Computed values

Ca3N2 (P-3m1) | DFT-r2SCAN | formation energy per atom -0.87 eV per atom [measured: Ca3N2 (Ia-3): formation enthalpy = -431 kJ/mol (298 K)]